Calculated properties

## W(110) with In on 1/4 of the lattice sites of the first layer
DFT (PBEsol) results
remark: the added element's arrangement is assumed
work function: 4.68 eV

## diamond cubic Si [Fd3̄m, #227], Sn at a substitutional site neighboring Zn at a substitutional site, charge -1, spin 1/2, about C3v symmetry, nucleus: Si with 1 Zn at 2.33 Å and 3 Si at 2.33 to 2.35 Å, 3.83 Å from the atom with the most spin, mean of 3 alike
r²SCAN on HSE06 geometries results
Voronoi atomic spin population ρ: 0.029 electrons

## bare, unpassivated (110) RuAl, surface Ru atom (bonded to H, 6 Al and 4 Ru, and to Al of the adsorbate; 0.1 Å above the adsorbate-free surface's top heavy atom; one of 2 alike) beside intact adsorbed AlH3(NMe3), coverage 1.00 per nm²
r²SCAN ΔSCF on r²SCAN+rVV10 geometries results
remark: its lab check passed, but had no case like this; partly dissociated, with a bond stretched by over 18%
Ru 3d5/2 relative binding energy (substrate line set to zero): 0.32 eV
Ru 3d5/2 XPS shift due to initial-state effects, measured from the substrate's own peak: 0.26 eV
final-state (screening) contribution to the Ru 3d5/2 binding energy shift from the substrate line: 0.06 eV

## amorphous InGaZnO4 with 6.9 OH per nm², N atom (bonded to 2 C and Ta, and to Ga of the surface) of intact adsorbed Ta(NMe2)5, coverage 0.86 per nm²
r²SCAN on r²SCAN+rVV10 geometries results
remark: one small patch, and a learned potential made the glass; the surface is metastable, as it has a lower form; at best metastable, as a reacted form is lower
atoms-in-molecules (AIM) charge on N in the ground state: -1.25 e
final-state Bader charge of N, including the core-hole charge: -1.18 e
core-hole-induced increase in the adsorbate's Bader electron count (overestimates CT): 0.23

## thermal ALD of RhSi on Si-terminated MnP-type RhSi(011) (axes b < a < c) from [RhCl(PF3)2]2, then SiH4, then H2, doses: 10 Pa for 2 s then 100 Pa for 10 s then 100 Pa for 10 s, with 5 s purges
a mean-field microkinetic model on optB88-vdW//rev-vdW-DF2 (worse than guessing on published processes) results
remark: this model missed its lab check; growth from the precursor alone may be false; some by-products' volatility is assumed; saturation is unsure, as dense layers rebuild the surface; no growth of RhSi; that may be false, as this functional puts deposition too far uphill
net growth per cycle (GPC) of Rh at 100 °C: 0.00 atoms/nm²
net growth per cycle (GPC) of Si at 100 °C: 0.00 atoms/nm²

## a (110) superlattice of perovskite SrTiO3 and BaZrO3, 1 and 1 cation planes in turn, stress-free, space group Fmm2
r²SCAN+rVV10 results
remark: not checked against measurements
average Sr bond length: 2.791 Å
shortest Sr–ligand distance: 2.653 Å
ECoN(Sr): 10.3
largest deviation of Sr from its ideal lattice site: 0.27 Å
average Ba bond length: 2.870 Å
shortest Ba–ligand distance: 2.741 Å

## clean (0001) surface of ruthenium, MoCl5 adsorbed on a full inhibitor layer of butanal (bound by butanal → C4H7O* + ½ H2; 3.8 per nm²), less one molecule per cell,, 1.57 nm² cell
r²SCAN+rVV10 results
remark: the inhibitors move aside, over an unknown barrier
shortest Cl–Ru distance between the molecule and the surface (Cl in the molecule, Ru in the surface): 2.41 Å
shortest Mo–Ru distance between the molecule and the surface (Mo in the molecule, Ru in the surface): 2.34 Å
z(Mo, precursor) − z(top heavy atom, undisturbed layer): -2.2 Å
net Bader charge of the adsorbed molecule: -1.21 e

## CH₂C(CH)OH/Cu(111) adsorption system
rev-vdW-DF2 results
net Bader charge of the adsorbate: -0.58 e
work-function difference between the surface with and without the adsorbate, one adsorbate per 0.9 nm²: -0.50 eV
top harmonic vibrational frequency of the adsorbed species: 3610 cm-1

## diamond(100)-(2×1), with one H on each dimer atom, band of the bend of CH bonded to three C (the lower in wavenumber of 2 such; 8 modes per cell), 1.0 nm² cell
rev-vdW-DF2 results
remark: not checked against measurements; less sure, as it couples to atoms that were held
IR intensity per cell with the field normal to the surface: 8.0 km/mol

## amorphous In-Ga-Zn oxide (In:Ga:Zn = 2:1:1), O atom (neighbours Zn at 2.00 Å (which has 4 O), Zn at 2.04 Å (4 O), In at 2.07 Å (4 O), In at 2.43 Å (5 O); 3.27 Å from the defect) at an O vacancy (charge +1; the missing O was bonded to 2 In and 2 Zn; nearest metals In at 2.1 Å, Zn at 2.2 Å, In at 2.3 Å, Zn at 2.5 Å and Zn at 3.5 Å)
r2SCAN meta-GGA results
remark: a learned potential made the glass; it may ionize in a larger cell; this form is never the stable one in HSE06
s-orbital spin population in the atom's PAW sphere: 0.005 electrons
p-orbital spin population in the atom's PAW sphere: 0.061 electrons

## surface decomposition of CH₃CHCH* to CH₃CHC* + H* on the Al termination of θ-CuAl₂(001)
rev-vdW-DF2 results
remark: this method missed its lab check
forward activation barrier from the adsorbed reactant: 1.16 eV

## monoclinic HfO2 [P21/c], interstitial Cu, in the lowest form on its migration path
r2SCAN meta-GGA results
remark: a rival form or path lies close; not checked against measurements
ΔV_rel (q = +2, E_F = E_V): 6.7 Å³
relaxation volume for q = +2, E_F at the CBM: 8.5 Å³